Simulation summary

## TlYS2 (11-20) surface (R-3m, no. 166), 7.9 Å film
r2SCAN results
nearest-neighbor distance averaged over all atoms: 2.741 Å
slab thickness between the outermost nuclei: 6.075 Å
shortest interatomic distance: 2.588 Å

## Sc4AlN5 (Immm)
r2SCAN results
remark: doubtful
average electron effective mass: 0.29 m0